the reaction TiCpCl3* + H* → TiCl3* + CpH* on Al-terminated Al3Ti(110) precovered with 17.1 H per nm², 1.4 nm² cell by harmonic transition-state theory on rev-vdW-DF2 (remark: this method missed its lab check on clean surfaces' barriers; the layer rearranges into a higher form than its reference, and a lower one may exist; the barrier may be too high, as the path starts above the reactants' lowest state; the search may have missed a lower arrangement of the layer; a lower path, on which other bonds change too, may exist; the path may rise further; only an estimate, as no saddle converged; may be too fast, as any rise to the separated fragments isn't counted) => log10 of the forward reaction rate per site in s⁻¹ at unit coverages and 200 °C -22.3, log10 of the forward reaction rate per site in s⁻¹ at unit coverages and 300 °C -16.0, log10 of the forward reaction rate per site in s⁻¹ at unit coverages and 400 °C -11.5
SiHCl3* → SiCl3* + H* on Co/Si-terminated CoSi(100) with 4.3 preadsorbed PF3 per nm², A = 1.17 nm² by harmonic transition-state theory on r2SCAN+rVV10//rev-vdW-DF2 (remark: the same calculation in rev-vdW-DF2 missed its lab check on clean surfaces' barriers; an adsorbed state may be short-lived; the slab's lower magnetic state isn't used; may be too fast, as any rise to the separated fragments isn't counted) => log10(kf/s⁻¹) at 200 °C 12.9, log10(kf/s⁻¹) at 300 °C 12.7, log10(kf/s⁻¹) at 400 °C 12.6
reaction Co(Me-amd)2* → Co(CH3NC(CH2)NCH3)(Me-amd)* + H* on Si-terminated CoSi2(111) precovered with 8.1 H per nm², 1.49 nm² cell, Me-amd: N,N'-dimethylacetamidinate by harmonic transition-state theory on rev-vdW-DF2 (remark: this method missed its lab check on clean surfaces' barriers; it may split as it lands; the layer has a lower arrangement that the search missed; may be too fast, as any rise to the separated fragments isn't counted) => log10(kf/s⁻¹) at 200 °C -1.7, log10(kf/s⁻¹) at 300 °C 0.6, log10(kf/s⁻¹) at 400 °C 2.3
reaction Si2H6* → 2 SiH3* on Si-terminated IrSi(011) (axes b < a < c) precovered with 4.4 PF3 per nm², A = 1.57 nm² by harmonic transition-state theory on rev-vdW-DF2 (remark: this method missed its lab check on clean surfaces' barriers; only an estimate, as no saddle converged; further bonds break past the saddle) => log10(kf/s⁻¹) at 200 °C -3.5, log10(kf/s⁻¹) at 300 °C -1.1, log10(kf/s⁻¹) at 400 °C 0.6, log10 of the reactive sticking probability at 300 °C, assuming no blocking by the layer -13.8
reaction N2H4* → 2 NH2* on Ru(0001) precovered with 2.0 tmm per nm², 1.02 nm² cell, tmm: trimethylenemethane by harmonic transition-state theory on RPBE//rev-vdW-DF2 => log10(kf/s⁻¹) at 200 °C 10.8, log10(kf/s⁻¹) at 300 °C 11.2, log10(kf/s⁻¹) at 400 °C 11.5, log10 kb (s⁻¹ per site, unit coverages) at 300 °C -5.7
the reaction Ir(C2H4)2(Cp)* → Ir(C2H4)2* + (Cp)* on Ir(211) precovered with 7.7 CO per nm², 1.82 nm² cell by harmonic transition-state theory on r2SCAN+rVV10//rev-vdW-DF2 (remark: the same calculation in rev-vdW-DF2 missed its lab check on clean surfaces' barriers; the barrier may be too high, as the path starts above the reactants' lowest state; DFT didn't follow the whole path; may be too fast, as any rise to the separated fragments isn't counted) => log10(kf/s⁻¹) at 200 °C -11.2, log10(kf/s⁻¹) at 300 °C -7.1, log10(kf/s⁻¹) at 400 °C -4.2, log10 of the reactive sticking probability at 300 °C, assuming no blocking by the layer -6.3
loss of one F atom from adsorbed MoOF4 to the Mo(110) surface, leaving MoOF3* and F*, at a CH3 precoverage of 7.1 per nm², A = 1.12 nm² by harmonic transition-state theory on r2SCAN+rVV10//rev-vdW-DF2 (remark: the same calculation in rev-vdW-DF2 missed its lab check on clean surfaces' barriers; the layer rearranges into a higher form than its reference, and a lower one may exist; the barrier may be too high, as the path starts above the reactants' lowest state; may be too fast, as any rise to the separated fragments isn't counted) => log10(kf/s⁻¹) at 200 °C 8.5, log10(kf/s⁻¹) at 300 °C 9.2, log10(kf/s⁻¹) at 400 °C 9.8
surface reaction CH3F* → CH3* + F* on aluminum-terminated D023-ZrAl3(110) by harmonic transition-state theory on r2SCAN+rVV10//rev-vdW-DF2 (remark: the same calculation in rev-vdW-DF2 missed its lab check on barriers) => log10(kf/s⁻¹) at 200 °C 8.2, log10(kf/s⁻¹) at 300 °C 9.1, log10(kf/s⁻¹) at 400 °C 9.7, log10 kb (s⁻¹ per site, unit coverages) at 300 °C -13.4, log10 γ at 300 °C, γ = reaction probability per gas-surface collision -2.9